Simulation summary

We ran RPBE ΔSCF on r2SCAN+rVV10 geometries on a surface Co atom (bonded to 9 Co, and to 2 O of the adsorbate; 0.2 Å above the adsorbate-free surface's top heavy atom) beside reacted H2O2 (split into 2 × OH (on Co)) on pristine Co(0001) (adsorbed at an areal density of 1.19/nm²) (remark: its calibration, in a metal, may not carry over; other products may be lower; about the mean of a spin-split line) and found that its core-level Co 2p3/2 binding energy (from the Fermi level, calibrated to one measured line) is 778.13 eV.
We ran PBEsol ΔSCF on r2SCAN+rVV10 geometries on a surface Co atom (bonded to 7 Si, and to Si of the adsorbate; 0.5 Å below the adsorbate-free surface's top heavy atom; one of 2 alike) beside reacted Si2H6 (split into SiH3 (on Co) and SiH3 (on Co and Si)) on bare CoSi2(111), ending in a Si-Co-Si trilayer (coverage 0.91 per nm²) (remark: its lab check passed, but had no case like this; its calibration, in a metal, may not carry over; other products may be lower) and found that its core-level Co 2p3/2 binding energy (from the Fermi level, calibrated to one measured line) is 778.57 eV.